Simulation summary

r²SCAN on HSE06 geometries run on monoclinic zirconium(IV) oxide, Ti_Zr defect, charge +2, spin 1, about C1 symmetry, nucleus: Zr with 7 O at 2.02 to 2.33 Å, 2.33 Å from the atom with the most spin (remark: not checked against measurements; a lower, rearranged state exists) finished: ⁹¹Zr nuclear quadrupole coupling constant (NQCC) = 28.4 MHz